hexagonal Sc4Al3C6 (space group P63/mmc) was studied in r2SCAN, where its energy cost of the most favourable interchange of two atoms of different species equals 2.23 eV.

tetragonal ZrO2 (space group P42/nmc) was studied in HSE06, where its E_f equals -3.6 eV atom⁻¹. In experiments on ZrO2 (phase not stated), the formation enthalpy is -1100 kJ/mol (298 K).

Within r2SCAN, tetragonal La2TlIn (space group P4/mmm) is found to have a magnetic moment of 0.0 μ_B/atom.

rhombohedral Al8C5N (space group R-3m) was studied in r2SCAN, where its bulk modulus B0 equals 162 GPa.

HfTiN (space group P4/nmm) was studied in r2SCAN, where its atomic volume equals 14 Å^3/atom.

hexagonal PrNi4B (10-10) (space group P6/mmm) (spin-unpolarized) was studied in RPBE, where its specific surface energy equals 1.6 J m-2.

Within r2SCAN, orthorhombic Gd3ScO6 (space group Cmc21) is found to have an E_f of -3.7 eV atom⁻¹.

Within HSE06, rhombohedral ordered Cd0.8Zn0.2S (space group R3m) is found to have a calculated Eg (direct) of 2.23 eV and a calculated band gap including spin-orbit coupling of 2.21 eV.

Within HSE06 with spin-orbit coupling where it matters, over all directions, hexagonal Zn2Sn3O8 (space group P63mc) is found to have an electron effective mass of 0.27 m₀.

Interstitial Co in YGe64 (space group P-43m) was studied in r2SCAN, where its net cell magnetic moment change ΔM for one added Co atom equals 0.00 Bohr magnetons.

Zinc at an interstitial site (Zn_i) in triclinic Ag2CuAsO4 (space group P1) was studied in the study of a defect (r2SCAN, against HSE06's band edges), where its defect formation enthalpy at mid-gap EF under the growth conditions most favourable to the defect equals 2.07 eV and its midgap interstitial formation energy E_form relative to the elemental phase equals -0.72 eV.

rhombohedral Zr5Sn2C3 (space group R-3m) was studied in r2SCAN, where its rigidity modulus equals 100 GPa and its Young's modulus equals 246 GPa.

Within r2SCAN+rVV10, against HSE06's band edges, boron at an interstitial site (B_i) in cubic ordered Mg0.75Cd0.25Te (space group P-43m) is found to have a defect donor level below the conduction band edge of 1.28 eV, an acceptor ionization energy ΔEA from the valence band edge of 2.13 eV and a distance of the deepest charge transition level from the closer band edge of 1.28 eV.

Within r2SCAN, tetragonal Zr2Be2In (space group P4/mbm) is found to have an E_f of -0.3 eV atom⁻¹.

monoclinic Er2C2Se (space group C2/c) was studied in r2SCAN, where its ρ_calc equals 8.29 g/cc, its energy above the convex hull of competing phases equals 49 meV atom⁻¹ and its DOS at EF equals 0.25 per eV per atom.

tetragonal Tl24Hg7SnBr40 (103) (space group I-4m2) was studied in r2SCAN (remark: perhaps lowered by a distortion), where its specific surface energy equals 0.1 J m-2.

Within r2SCAN, rhombohedral Zn8(SO)(O2)7 (space group R3) is found to have a clamped-ion permittivity ε∞ computed with the r2SCAN functional of 4.08.

olivine Mn2GeO4 was studied in r2SCAN, where its E_f equals -1.9 eV atom⁻¹.

The neutral oxygen vacancy (VO) in tetragonal LaPd2O4 (space group I41/a) (O-rich chemical potentials) was studied in r2SCAN, where its defect formation enthalpy ΔHf equals 2.5 eV.

monoclinic Mg4GaAl3Cr4S16 (110) (space group P2/m) was studied in r2SCAN, where its specific surface energy equals 0.7 J m-2.

Within r2SCAN, tetragonal BaMn2Ge2 (space group I4/mmm) is found to have a bulk modulus B0 of 57 GPa.

InTe5 (space group Cm) was studied in r2SCAN+rVV10, where its atomic volume equals 31 Å^3/atom.

Within derived from a search for surface states (r2SCAN), monoclinic SrAl2O4 (space group P21) (remark: may differ on a face or cut of like energy) is found to have a bulk bandgap retention at the surface with a semilocal functional of 76 %.

monoclinic Sc8C2N3 (221) (space group C2/m) was studied in r2SCAN, where its electron work function equals 2.8 eV.